With r2SCAN meta-GGA, we obtain for the O 1s core level of Ti₃O [P-31c] (reference: IrO2, in space group 136) a Fermi-referenced EB of 531.88 eV, a core-level shift (CLS) of 1.88 eV, a core-level binding energy shift due to initial-state effects of 1.28 eV and a final-state contribution to the core-level shift of 0.59 eV.

With HSE06+SOC, we obtain for electrons in the conduction band of In₃AlP₄ [P-43m] a maximum S²σ/τ at 300 K of 7.0 ×10¹⁰ W/(m K² s), a maximum S²σ/τ at 600 K of 30 ×10¹⁰ W/(m K² s) and a maximum S²σ/τ at 900 K of 71 ×10¹⁰ W/(m K² s).

With r2SCAN+SOC, we obtain for electrons in α-LiAlH4 [P21/c] an absolute Seebeck coefficient S(T = 600 K) at doping level N = 1e+18 cm⁻³ of -658 μV K⁻¹, an absolute Seebeck coefficient S(T = 600 K) at doping level N = 1e+19 cm⁻³ of -461 μV K⁻¹, an absolute Seebeck coefficient S(T = 600 K) at doping level N = 1e+20 cm⁻³ of -272 μV K⁻¹ and an absolute Seebeck coefficient S(T = 600 K) at doping level N = 1e+21 cm⁻³ of -121 μV K⁻¹.

Calculations on La₄N₂Se₃ [C2/c] with r2SCAN+rVV10 yield an average self-force constant of La of 151 N/m, an average self-force constant of N of 143 N/m and an average self-force constant of Se of 78 N/m.